[TASK on r²SCAN geometries] heavily silicon-doped GaAlAs2 (P-4m2) with 12.5% aluminum-site substitution (1.4×10²¹ cm⁻³), ordered alloy, neutral dopants in a periodic supercell, undoped r2SCAN lattice parameters, without SOC (remark: the same calculation in HSE06 missed its lab check; the sampled k-points may miss some valleys): E_F − E_V = 2.492 eV, electron optical effective mass = 0.387 m₀, unscreened Drude plasma energy = 2.21 eV
[LAK on r²SCAN geometries] ZnO (P63mc) with Lu on 1.39% of the Zn sites (5.9×10²⁰ cm⁻³), periodic array of neutral dopants, at the undoped r2SCAN lattice, no spin-orbit coupling (remark: the same calculation in HSE06 missed its lab check): E_F − E_V = 2.310 eV, absorption-edge blueshift = 0.936 eV, electron optical effective mass = 0.400 m₀, unscreened Drude plasma energy = 1.42 eV
[r²SCAN] MgZnO2, Pmc2₁ phase, with 12.5% of Mg replaced by Nb (2.6 × 10^21 cm^-3), ordered alloy, neutral dopants in a periodic supercell, undoped r2SCAN lattice parameters, without SOC (remark: the same calculation in HSE06 missed its lab check): E_F − E_V = 4.216 eV, absorption-edge blueshift = 1.574 eV, electron optical effective mass = 0.619 m₀, unscreened Drude plasma energy = 2.43 eV
[HSE06 on r²SCAN geometries] Si-doped AlAs (F-43m, 6.8×10²⁰ cm⁻³, 3.12% of Al sites substituted), neutral dopants arranged periodically, fixed undoped r2SCAN cell, without spin-orbit interaction (remark: this method missed its lab check): E_F − E_V = 2.361 eV, electron optical effective mass = 0.425 m₀, unscreened Drude plasma energy = 1.49 eV
[TASK on r²SCAN geometries] InN:Te (P6_3mc, N_Te = 4.5×10²⁰ cm⁻³, substitutional on 1.39% of the N sublattice), neutral dopants arranged periodically, fixed undoped r2SCAN cell, without spin-orbit interaction (remark: the same calculation in HSE06 missed its lab check): E_F − E_V = 1.746 eV, absorption-edge blueshift = 1.267 eV, electron optical effective mass = 0.309 m₀, unscreened Drude plasma energy = 1.41 eV
[LAK on r²SCAN geometries] InGaZnO4 (R3m) with Sn on 4% of the Zn sites (4.9×10²⁰ cm⁻³), crystal with Ga and Zn in separate layers, periodic array of neutral dopants, at the undoped r2SCAN lattice, no spin-orbit coupling (remark: the same calculation in HSE06 missed its lab check): E_F − E_V = 2.950 eV, absorption-edge blueshift = 0.983 eV
[r²SCAN] MgZnO2:Nb (Pmc2₁, No. 26) with Nb substituting for 3.12% of the Mg (6.6×10²⁰ cm⁻³), ordered alloy, neutral dopants in a periodic supercell, undoped r2SCAN lattice parameters, without SOC (remark: the same calculation in HSE06 missed its lab check): E_F − E_V = 3.377 eV, absorption-edge blueshift = 0.724 eV, electron optical effective mass = 0.443 m₀, unscreened Drude plasma energy = 1.44 eV
[LAK on r²SCAN geometries] BP (F-43m) with Se on 1.56% of the P sites (6.7×10²⁰ cm⁻³), periodic array of neutral dopants, at the undoped r2SCAN lattice, no spin-orbit coupling (remark: the same calculation in HSE06 missed its lab check): E_F − E_V = 1.926 eV, electron optical effective mass = 0.387 m₀, unscreened Drude plasma energy = 1.54 eV
[LAK on r²SCAN geometries] Zn2SnO4 (P4122) with Ti on 3.12% of the Zn sites (7.7×10²⁰ cm⁻³), periodic array of neutral dopants, site beside 6 O, at the undoped r2SCAN lattice, no spin-orbit coupling (remark: the same calculation in HSE06 missed its lab check): E_F − E_V = 3.221 eV, absorption-edge blueshift = 0.950 eV, electron optical effective mass = 0.410 m₀, unscreened Drude plasma energy = 1.61 eV
[LAK on r²SCAN geometries] heavily sulfur-doped BP (F-43m, 2.7×10²¹ dopant atoms/cm³ on 6.25% of the phosphorus sites), neutral dopants arranged periodically, fixed undoped r2SCAN cell, without spin-orbit interaction (remark: the same calculation in HSE06 missed its lab check): E_F − E_V = 2.209 eV, electron optical effective mass = 0.465 m₀, unscreened Drude plasma energy = 2.82 eV
[HSE06 on r²SCAN geometries] InGaZnO4 (R3m) with Ge on 11.1% of the Zn sites (1.4×10²¹ cm⁻³), crystal with Ga and Zn in separate layers, periodic array of neutral dopants, at the undoped r2SCAN lattice, site symmetry m, no spin-orbit coupling (remark: this method missed its lab check): E_F − E_V = 4.716 eV, absorption-edge blueshift = 1.728 eV, electron optical effective mass = 0.568 m₀, unscreened Drude plasma energy = 2.57 eV
[TASK on r²SCAN geometries] heavily tellurium-doped BAs (F-43m, 1.1×10²¹ dopant atoms/cm³ on 3.12% of the arsenic sites), neutral dopants arranged periodically, fixed undoped r2SCAN cell, without spin-orbit interaction (remark: the same calculation in HSE06 missed its lab check): E_F − E_V = 1.827 eV, electron optical effective mass = 0.351 m₀, unscreened Drude plasma energy = 2.12 eV
[r²SCAN] Ta-doped Zn2SnO4 (P4122) with 6.25% of the Sn sites substituted (7.7×10²⁰ cm⁻³), neutral dopants arranged periodically, fixed undoped r2SCAN cell, without spin-orbit interaction (remark: the same calculation in HSE06 missed its lab check): E_F − E_V = 3.014 eV, absorption-edge blueshift = 1.004 eV, electron optical effective mass = 0.407 m₀, unscreened Drude plasma energy = 1.62 eV
[r²SCAN] Zn2SnO4 (P4122) with Hf on 3.12% of the Zn sites (7.7×10²⁰ cm⁻³), periodic array of neutral dopants, site beside 6 O, at the undoped r2SCAN lattice, no spin-orbit coupling (remark: the same calculation in HSE06 missed its lab check): E_F − E_V = 3.332 eV, absorption-edge blueshift = 1.320 eV, electron optical effective mass = 0.478 m₀, unscreened Drude plasma energy = 2.11 eV
[r²SCAN] α-Ga2O3 (R-3c) with a 2.08% H fraction on the O sublattice (1.3×10²¹ cm⁻³), neutral dopants arranged periodically, fixed undoped r2SCAN cell, without spin-orbit interaction (remark: the same calculation in HSE06 missed its lab check; the Fermi level is uncertain): E_F − E_V = 4.615 eV
[LAK on r²SCAN geometries] anatase TiO2 (I41/amd) with Ta on 3.12% of the Ti sites (9.1×10²⁰ cm⁻³), periodic array of neutral dopants, at the undoped r2SCAN lattice, no spin-orbit coupling (remark: the same calculation in HSE06 missed its lab check): E_F − E_V = 3.122 eV, electron optical effective mass = 0.906 m₀, unscreened Drude plasma energy = 1.18 eV